Relaxed structures from a DFT study of Cd on Zn's site at the perfect screw dislocation in ZnTe (F-43m)

They can include metastable forms and reference structures, such as a clean host or a free molecule. Learned potentials proposed many of the starting structures, and made any amorphous part.

Carriers that the clean core traps (288 Te and 288 Zn atoms, charge -2), relaxed in r2SCAN:
576
Lattice="22.9788 -21.1906 2.1604 22.2197 21.1906 -2.162 0 0 17.2967" pbc="T T T"
Zn 32.446 11.061 -1.02
Te 14.893 10.087 -0.881
Te 29.928 10.228 -0.796
Zn 17.393 10.961 -0.704
Te 17.395 13.606 -0.711
Zn 27.395 14.605 -0.67
Te 19.932 6.569 -0.567
Te 27.436 6.683 -0.587
Te 22.414 10.137 -0.606
Zn 24.901 11.051 -0.632
Te 24.902 13.7 -0.586
Zn 19.879 14.514 -0.582
Zn 22.414 7.488 -0.531
Zn 19.956 3.921 -0.363
Zn 27.445 4.043 -0.406
Te 19.862 17.16 -0.441
Zn 22.337 18.08 -0.394
Te 24.982 3.104 -0.305
Te 22.251 20.722 -0.11
Zn 25.08 0.467 0.045
Te 22.627 -0.473 0.065
Te 30.065 -0.398 0.132
Zn 17.653 0.372 0.077
Te 15.214 -0.559 0.211
Zn 22.718 -3.114 0.344
Te 6.1 3.156 0.31
Te 27.767 -3.932 0.446
Zn 38.754 3.879 0.517
Zn 15.236 -3.169 0.593
Zn 30.284 -3.067 0.575
Zn 8.557 4.093 0.593
Te 8.594 6.721 0.739
Te 36.28 2.951 0.753
Te 32.827 -7.48 0.862
Zn 12.745 -6.657 0.976
Te 12.741 -4.028 0.991
Zn 33.714 7.534 1.035
Te 11.114 10.152 1.014
Zn 35.349 -6.657 1.142
Te 35.349 -4.021 1.126
Zn 11.128 7.503 1.113
Te 33.709 10.176 1.112
Te 10.223 -7.482 1.248
Zn 13.63 10.983 1.248
Te 13.695 2.934 1.434
Te 16.161 6.528 1.443
Te 31.188 6.742 1.36
Zn 28.663 11.1 1.391
Zn 16.133 14.474 1.443
Zn 37.849 -3.177 1.536
Zn 7.669 -3.072 1.536
Zn 31.154 4.116 1.483
Te 18.657 10.081 1.472
Te 26.17 10.194 1.522
Te 28.669 13.747 1.464
Te 23.686 6.627 1.643
Zn 18.652 7.429 1.569
Zn 26.167 7.548 1.578
Zn 21.143 10.995 1.551
Te 21.146 13.644 1.576
Zn 23.631 14.559 1.59
Te 5.155 -3.935 1.657
Zn 16.167 3.862 1.66
Te 23.61 17.207 1.742
Te 21.242 3.051 1.834
Te 28.709 3.159 1.769
Zn 23.711 3.981 1.834
Te 7.435 -0.409 1.942
Te 37.854 -0.577 2.037
Zn 40.283 0.372 2.078
Zn 2.485 0.47 2.057
Te 26.344 -0.428 2.237
Zn 21.369 0.417 2.198
Zn 28.787 0.54 2.245
Te 18.915 -0.516 2.264
Zn 13.836 0.333 2.294
Zn 24.082 -17.208 2.431
Zn 9.707 0.695 2.406
Te 21.611 -18.136 2.45
Te 23.99 -3.986 2.528
Zn 4.837 4.04 2.489
Te 24.061 -14.563 2.622
Zn 18.972 -3.154 2.55
Zn 26.476 -3.072 2.569
Te 40.077 2.999 2.6
Zn 19.034 -13.752 2.711
Zn 26.547 -13.645 2.68
Te 26.548 -11 2.742
Zn 21.522 -10.192 2.721
Te 21.521 -7.544 2.697
Zn 24.012 -6.633 2.679
Te 16.498 -4.067 2.741
Te 16.539 -14.649 2.849
Te 19.031 -11.101 2.803
Te 29.052 -7.448 2.804
Zn 16.508 -6.701 2.84
Te 31.582 -3.915 2.803
Te 9.868 3.259 2.78
Zn 29.046 -10.095 2.874
Zn 14.011 -10.198 3.037
Zn 31.566 -6.57 2.984
Te 34.249 -0.482 2.985
Zn 35.04 3.931 3.025
Te 14.005 -7.558 3.103
Te 34.988 6.59 3.123
Zn 11.503 -3.07 3.186
Te 36.608 -7.564 3.339
Zn 34.108 -3.074 3.267
Te 12.389 6.585 3.329
Zn 32.443 11.068 3.316
Te 14.891 10.084 3.443
Zn 8.962 -6.568 3.456
Te 11.629 -0.484 3.489
Zn 12.436 3.929 3.486
Zn 29.916 7.595 3.545
Te 29.926 10.233 3.532
Te 8.972 -3.914 3.63
Te 32.466 3.253 3.605
Zn 14.901 7.433 3.563
Zn 17.394 10.948 3.618
Te 17.4 13.589 3.609
Te 39.107 -4.082 3.706
Te 27.433 6.683 3.738
Te 22.412 10.138 3.719
Zn 24.899 11.052 3.692
Te 24.9 13.7 3.738
Zn 19.881 14.509 3.741
Zn 27.393 14.606 3.653
Te 19.93 6.571 3.758
Zn 22.412 7.489 3.793
Zn 41.576 -3.159 3.897
Zn 3.874 -3.069 3.858
Te 17.484 2.996 3.884
Zn 27.442 4.041 3.921
Te 19.869 17.153 3.881
Zn 22.341 18.078 3.928
Zn 32.3 0.693 4.029
Te 24.979 3.104 4.018
Zn 19.955 3.922 3.96
Te 41.535 -0.519 4.207
Te 3.742 -0.425 4.181
Zn 43.982 0.419 4.25
Zn 6.181 0.542 4.16
Te 22.255 20.719 4.218
Zn 36.397 0.313 4.269
Te 22.629 -0.472 4.385
Zn 17.652 0.372 4.4
Zn 25.085 0.467 4.365
Te 15.214 -0.56 4.535
Te 30.03 -0.408 4.467
Te 25.349 -18.086 4.568
Te 6.1 3.155 4.635
Zn 20.33 -17.264 4.655
Te 20.239 -4.032 4.722
Zn 22.718 -3.113 4.668
Te 20.307 -14.616 4.846
Te 27.812 -14.512 4.842
Zn 22.794 -13.701 4.799
Te 27.757 -3.939 4.772
Zn 38.76 3.861 4.833
Te 22.789 -11.053 4.877
Zn 25.281 -10.141 4.898
Te 25.279 -7.494 4.855
Zn 20.257 -6.676 4.859
Zn 27.775 -6.589 4.939
Zn 15.236 -3.169 4.918
Zn 30.271 -3.071 4.895
Zn 8.557 4.092 4.919
Zn 30.303 -13.608 5.04
Zn 17.77 -10.225 4.985
Te 17.768 -7.582 4.988
Zn 15.28 -13.75 5.053
Te 30.309 -10.969 5.058
Te 36.276 2.946 5.081
Te 8.593 6.719 5.064
Te 15.268 -11.1 5.165
Te 32.826 -7.485 5.187
Zn 32.829 -10.133 5.299
Zn 12.745 -6.656 5.302
Te 12.741 -4.027 5.316
Zn 33.725 7.5 5.339
Te 11.114 10.148 5.339
Zn 11.128 7.5 5.439
Te 33.712 10.152 5.429
Zn 35.349 -6.663 5.469
Te 35.349 -4.031 5.455
Te 10.222 -7.477 5.577
Zn 13.63 10.981 5.574
Te 31.191 6.731 5.678
Zn 28.66 11.104 5.716
Te 13.694 2.934 5.758
Zn 31.162 4.103 5.794
Te 16.161 6.528 5.767
Te 18.655 10.083 5.802
Te 26.167 10.195 5.846
Te 28.667 13.749 5.789
Zn 16.137 14.458 5.758
Zn 37.845 -3.183 5.856
Zn 7.668 -3.072 5.861
Zn 18.651 7.431 5.896
Zn 26.164 7.548 5.901
Zn 21.142 10.996 5.877
Te 21.143 13.644 5.903
Zn 23.629 14.559 5.916
Te 5.154 -3.935 5.982
Zn 16.167 3.861 5.985
Te 23.683 6.627 5.967
Te 28.71 3.158 6.092
Te 23.607 17.207 6.069
Te 21.239 3.05 6.157
Zn 23.707 3.981 6.156
Te 37.825 -0.579 6.281
Te 7.435 -0.409 6.267
Zn 40.257 0.364 6.393
Zn 2.487 0.469 6.383
Zn 21.366 0.416 6.517
Te 18.913 -0.517 6.586
Te 26.333 -0.43 6.565
Zn 13.836 0.333 6.617
Zn 28.773 0.542 6.579
Zn 9.707 0.695 6.731
Te 21.612 -18.138 6.779
Zn 24.082 -17.209 6.758
Zn 4.834 4.039 6.814
Te 24.061 -14.564 6.948
Te 23.986 -3.988 6.854
Zn 18.971 -3.156 6.874
Zn 26.472 -3.073 6.895
Te 40.064 2.991 6.93
Zn 19.029 -13.757 7.035
Zn 26.547 -13.646 7.005
Zn 21.52 -10.195 7.045
Te 21.519 -7.547 7.022
Zn 24.009 -6.635 7.004
Te 19.029 -11.106 7.128
Te 26.547 -11.001 7.067
Te 29.049 -7.45 7.128
Te 16.497 -4.07 7.066
Te 31.577 -3.915 7.125
Te 9.87 3.259 7.104
Te 16.537 -14.662 7.171
Zn 29.045 -10.096 7.197
Zn 16.506 -6.704 7.164
Zn 31.563 -6.568 7.305
Zn 14.008 -10.204 7.361
Te 14.004 -7.563 7.427
Te 34.258 -0.491 7.355
Zn 35.036 3.919 7.366
Te 34.988 6.579 7.446
Zn 11.502 -3.07 7.511
Zn 34.108 -3.084 7.592
Zn 32.446 11.057 7.632
Te 36.607 -7.569 7.666
Te 12.39 6.585 7.654
Zn 8.96 -6.566 7.783
Te 11.629 -0.484 7.814
Zn 12.438 3.928 7.812
Te 14.893 10.085 7.769
Te 32.459 3.25 7.928
Zn 14.902 7.433 7.889
Zn 29.915 7.593 7.859
Te 29.925 10.231 7.852
Zn 17.392 10.959 7.948
Te 17.394 13.602 7.944
Te 39.122 -4.107 8.003
Te 8.971 -3.914 7.956
Te 22.411 10.137 8.044
Zn 24.899 11.052 8.017
Zn 27.392 14.606 7.979
Te 19.93 6.57 8.083
Te 27.431 6.684 8.06
Zn 22.412 7.488 8.118
Te 24.899 13.7 8.063
Zn 19.877 14.514 8.067
Zn 41.577 -3.16 8.213
Zn 3.871 -3.07 8.184
Te 17.483 2.996 8.208
Zn 27.435 4.042 8.237
Te 19.859 17.158 8.21
Te 24.973 3.104 8.34
Zn 19.955 3.921 8.286
Zn 22.332 18.078 8.254
Zn 32.314 0.694 8.395
Te 41.518 -0.526 8.521
Te 3.741 -0.426 8.507
Zn 6.181 0.542 8.486
Te 22.246 20.719 8.538
Zn 36.47 0.223 8.59
Zn 43.962 0.412 8.568
Te 22.617 -0.475 8.709
Zn 17.653 0.371 8.724
Zn 25.067 0.467 8.684
Te 30.029 -0.403 8.792
Te 25.346 -18.087 8.895
Te 15.214 -0.56 8.859
Zn 20.317 -17.273 8.982
Te 20.235 -4.035 9.047
Zn 22.714 -3.116 8.992
Te 6.101 3.156 8.959
Zn 22.789 -13.704 9.124
Te 27.756 -3.939 9.097
Te 20.303 -14.622 9.171
Te 27.81 -14.512 9.167
Te 22.787 -11.056 9.202
Zn 25.279 -10.143 9.223
Te 25.278 -7.496 9.18
Zn 20.254 -6.679 9.183
Zn 15.235 -3.17 9.241
Zn 30.27 -3.066 9.217
Zn 38.736 3.853 9.166
Zn 8.557 4.094 9.242
Zn 17.768 -10.229 9.309
Te 17.766 -7.586 9.313
Zn 27.775 -6.589 9.264
Zn 15.28 -13.759 9.375
Zn 30.302 -13.609 9.365
Te 30.307 -10.97 9.382
Te 36.269 2.906 9.411
Te 8.594 6.721 9.388
Te 15.267 -11.108 9.488
Te 32.823 -7.486 9.509
Zn 32.827 -10.133 9.621
Zn 12.745 -6.659 9.626
Te 12.741 -4.03 9.64
Zn 33.725 7.497 9.659
Te 11.114 10.153 9.663
Zn 35.342 -6.658 9.791
Te 35.361 -4.033 9.773
Zn 11.129 7.504 9.762
Te 33.712 10.148 9.752
Te 10.223 -7.485 9.898
Zn 13.632 10.984 9.897
Te 31.186 6.739 9.996
Zn 28.662 11.101 10.039
Zn 37.879 -3.165 10.125
Te 13.696 2.934 10.083
Zn 31.142 4.117 10.098
Te 16.162 6.528 10.093
Te 18.655 10.084 10.127
Te 28.668 13.747 10.112
Zn 16.134 14.487 10.096
Zn 7.667 -3.072 10.186
Zn 18.652 7.432 10.221
Zn 26.166 7.547 10.225
Te 26.169 10.194 10.17
Zn 21.142 10.997 10.202
Te 21.143 13.646 10.227
Zn 23.629 14.559 10.24
Te 5.153 -3.935 10.307
Zn 16.169 3.862 10.31
Te 23.685 6.627 10.292
Te 28.696 3.16 10.41
Te 23.606 17.208 10.392
Te 21.241 3.049 10.483
Zn 23.709 3.98 10.483
Te 7.435 -0.408 10.593
Te 37.775 -0.642 10.65
Zn 40.176 0.308 10.695
Zn 2.479 0.468 10.706
Zn 21.366 0.415 10.846
Te 18.912 -0.518 10.913
Te 26.312 -0.434 10.882
Zn 13.838 0.332 10.942
Zn 28.743 0.54 10.884
Te 21.6 -18.143 11.107
Zn 24.071 -17.213 11.084
Zn 9.707 0.695 11.057
Zn 4.835 4.04 11.137
Te 23.982 -3.992 11.178
Zn 18.969 -3.157 11.199
Zn 26.467 -3.077 11.217
Te 24.057 -14.567 11.273
Zn 26.544 -13.646 11.33
Te 21.516 -7.551 11.346
Zn 24.006 -6.639 11.328
Te 40.041 2.96 11.255
Zn 19.023 -13.763 11.359
Te 26.547 -11.001 11.391
Zn 21.517 -10.199 11.369
Te 16.496 -4.071 11.39
Te 31.59 -3.904 11.442
Te 9.87 3.26 11.428
Te 16.532 -14.669 11.496
Te 19.026 -11.111 11.452
Zn 29.046 -10.093 11.522
Te 29.054 -7.446 11.452
Zn 16.505 -6.705 11.489
Zn 31.57 -6.56 11.626
Zn 14.008 -10.208 11.684
Te 34.31 -0.438 11.704
Zn 35.007 3.893 11.654
Te 14.003 -7.566 11.751
Zn 11.502 -3.071 11.834
Te 34.979 6.564 11.767
Zn 34.12 -3.045 11.887
Te 36.611 -7.564 11.986
Te 12.39 6.587 11.978
Zn 32.446 11.06 11.952
Zn 8.962 -6.568 12.104
Te 11.63 -0.484 12.137
Zn 12.438 3.93 12.135
Te 14.893 10.087 12.093
Te 32.428 3.241 12.226
Zn 14.902 7.435 12.213
Zn 29.918 7.593 12.185
Te 29.927 10.231 12.176
Te 39.104 -4.073 12.347
Te 8.972 -3.915 12.278
Zn 17.393 10.961 12.272
Zn 24.9 11.051 12.341
Te 17.396 13.604 12.268
Zn 27.393 14.605 12.303
Te 19.931 6.57 12.407
Te 27.434 6.683 12.385
Zn 22.414 7.488 12.443
Te 22.413 10.137 12.368
Te 24.9 13.7 12.387
Zn 19.879 14.514 12.392
Zn 41.567 -3.16 12.548
Zn 3.87 -3.07 12.508
Zn 32.219 0.67 12.537
Te 17.485 2.996 12.534
Te 19.863 17.158 12.534
Zn 19.957 3.922 12.611
Zn 27.44 4.042 12.565
Zn 22.336 18.079 12.579
Te 24.978 3.103 12.667
Te 41.509 -0.516 12.832
Te 3.739 -0.425 12.829
Zn 6.179 0.542 12.81
Zn 43.959 0.413 12.89
Te 22.244 20.721 12.86
Te 22.622 -0.475 13.037
Zn 17.653 0.372 13.05
Zn 25.075 0.467 13.018
Te 29.983 -0.416 13.099
Te 25.348 -18.088 13.216
Te 15.215 -0.56 13.184
Zn 20.292 -17.285 13.308
Zn 22.714 -3.116 13.318
Te 6.101 3.156 13.282
Zn 22.781 -13.71 13.448
Te 20.235 -4.036 13.372
Te 27.754 -3.944 13.419
Te 20.294 -14.631 13.495
Te 27.812 -14.511 13.49
Te 22.784 -11.061 13.525
Zn 25.276 -10.146 13.546
Te 25.277 -7.498 13.503
Zn 20.253 -6.68 13.507
Zn 30.267 -3.072 13.526
Zn 38.739 3.828 13.484
Zn 17.764 -10.233 13.632
Te 17.765 -7.588 13.637
Zn 27.773 -6.594 13.587
Zn 15.236 -3.169 13.565
Zn 8.558 4.094 13.566
Zn 15.27 -13.766 13.696
Zn 30.303 -13.606 13.688
Te 30.31 -10.966 13.706
Te 8.595 6.722 13.712
Te 15.263 -11.113 13.813
Te 32.83 -7.476 13.833
Zn 35.673 0.387 13.764
Te 36.181 3.03 13.823
Zn 32.83 -10.127 13.946
Zn 12.745 -6.658 13.948
Te 12.741 -4.029 13.963
Zn 33.725 7.505 13.976
Te 11.116 10.154 13.987
Zn 35.353 -6.662 14.112
Te 35.368 -4.022 14.076
Zn 11.129 7.505 14.087
Te 33.711 10.156 14.072
Te 10.223 -7.483 14.22
Zn 13.632 10.986 14.221
Te 31.193 6.735 14.321
Te 13.694 2.935 14.406
Zn 31.157 4.107 14.426
Te 16.162 6.528 14.416
Te 18.656 10.084 14.449
Zn 28.663 11.1 14.363
Te 28.669 13.746 14.436
Zn 16.133 14.489 14.414
Zn 37.854 -3.151 14.496
Zn 7.668 -3.072 14.509
Zn 18.652 7.432 14.544
Zn 26.168 7.547 14.55
Te 26.17 10.194 14.494
Zn 21.143 10.996 14.526
Te 5.154 -3.935 14.63
Zn 16.168 3.862 14.633
Te 23.686 6.627 14.616
Te 21.145 13.646 14.551
Zn 23.631 14.56 14.564
Te 28.71 3.16 14.739
Te 23.608 17.208 14.716
Te 21.243 3.05 14.807
Zn 23.711 3.98 14.808
Te 7.435 -0.408 14.915
Te 37.846 -0.543 14.956
Zn 40.285 0.4 15.024
Zn 2.479 0.469 15.029
Te 18.915 -0.517 15.237
Te 26.332 -0.43 15.215
Zn 21.368 0.415 15.171
Zn 28.771 0.546 15.233
Zn 13.836 0.334 15.266
Te 21.606 -18.14 15.422
Zn 24.077 -17.21 15.403
Zn 9.707 0.696 15.379
Te 23.986 -3.99 15.502
Zn 18.971 -3.156 15.523
Zn 26.473 -3.073 15.544
Zn 4.836 4.039 15.46
Te 24.059 -14.565 15.595
Te 40.071 3.009 15.58
Zn 19.013 -13.769 15.681
Zn 26.546 -13.645 15.652
Te 26.549 -10.999 15.715
Zn 21.514 -10.2 15.692
Te 21.517 -7.551 15.669
Zn 24.007 -6.637 15.652
Te 16.497 -4.069 15.714
Te 16.517 -14.682 15.82
Te 19.023 -11.115 15.775
Zn 29.047 -10.092 15.846
Te 29.056 -7.444 15.776
Zn 16.506 -6.703 15.812
Te 31.586 -3.9 15.767
Te 9.87 3.26 15.752
Zn 14.008 -10.203 16.006
Zn 31.571 -6.561 15.953
Zn 35.017 4.019 16.046
Te 14.004 -7.562 16.074
Te 34.326 -0.47 16.071
Te 34.978 6.651 16.12
Zn 11.503 -3.07 16.158
Zn 34.129 -3.116 16.197
Te 36.61 -7.559 16.312
Te 12.39 6.587 16.302
Zn 8.962 -6.568 16.427
Te 11.628 -0.484 16.462
Zn 12.438 3.93 16.46
Zn 14.902 7.435 16.536
Zn 29.921 7.59 16.511
Te 8.972 -3.915 16.602
Te 32.458 3.296 16.579
Te 39.104 -4.063 16.676
Zn 3.872 -3.07 16.832
Zn 41.576 -3.153 16.867
Te 17.484 2.996 16.857
Zn 32.317 0.755 17.007
Zn 6.18 0.543 17.132
Te 41.519 -0.512 17.169
Te 3.739 -0.425 17.152
Zn 43.971 0.419 17.218
Zn 36.574 0.309 17.254
Te 25.348 -18.087 17.539
Zn 20.329 -17.261 17.623
Te 20.239 -4.032 17.695
Te 20.303 -14.614 17.816
Te 27.812 -14.511 17.814
Zn 22.791 -13.7 17.77
Te 22.788 -11.052 17.848
Te 25.282 -7.492 17.826
Zn 20.257 -6.675 17.83
Zn 25.281 -10.139 17.87
Zn 27.779 -6.584 17.911
Zn 15.285 -13.743 18.024
Zn 30.303 -13.607 18.012
Te 30.31 -10.967 18.03
Zn 17.772 -10.223 17.955
Te 17.769 -7.581 17.96
Te 15.271 -11.094 18.136
Zn 32.83 -10.13 18.269
